Computed values

[HSE06] orthorhombic TaW2Cr in #44: heat of formation = 0.25 eV per atom
[HSE03] orthorhombic MgHfAg4 in #65, at 6 GPa: computed VBM–CBM gap = 0.00 eV
[HSE06] zinc-blende cadmium(II) selenide, +1.2% biaxial strain in the (110) plane: computed minimum direct band gap = 1.406 eV [lab value: unstrained CdSe (sphalerite, F-43m): band gap = 1.7 eV (300 K, direct)]
[r²SCAN+D3(BJ)-ATM] monoclinic Zn3Al3Sb2AsSe3 in #8: CBM effective mass = 0.14 m_0
[rev-vdW-DF2] 1T-palladium diselenide: electronic density of states near the Fermi level (within about 0.2 eV) = 0.423 states/eV per atom, average Fermi velocity = 5.323 10⁵ m/s
[PBEsol+DMFT] Ca2Mn4PbGe3 in Amm2: highest long-lived on-site d-electron moment in the paramagnetic (PM) phase = 2.496 μB, maximum instantaneous local moment of a d shell = 2.962 μB
[N12] tetragonal YC2 in I4/mmm, -2% uniaxial strain along [110]: electronic density of states near the Fermi level (within about 0.2 eV) = 0.255 states/eV per atom, average Fermi velocity = 9.222 10⁵ m/s, total energy per atom referenced to zero strain = 4.158 meV atom⁻¹, σ (uniaxial, tension positive) = -4.645 GPa
[r2SCAN] trigonal Al3NPAs in #156, at 8 GPa: mean atomic volume = 16.4 Å³/atom
[r2SCAN] Sn3SiGe4 in Amm2, +0.5% biaxial strain in the (100) plane: unit cell dimension a = 4.219 Å, lattice parameter b = 8.507 Å, lattice constant c = 12.09 Å, crystallographic density Dx = 5.164 g/cm³, mean NN distance = 2.541 Å, shortest center-to-vertex distance in the Si coordination polyhedron = 2.520 Å
[LDA] tetragonal V2Ir3Ga in #123: electronic density of states near the Fermi level (within about 0.2 eV) = 0.814 states/eV per atom
[PET-OMAD-S (machine-learned potential)] monoclinic molybdenum diarsenide in #12, started as C2/m: bulk modulus B0 = 144 GPa
[HSE03+SOC] rhombohedral Ga2Al3P3Sb2 in #160: computed minimum direct band gap = 0.156 eV